Calculated properties

Ta3In2C2 (R-3m)
functional: DFT-r2SCAN
energy of formation: -0.45 eV/atom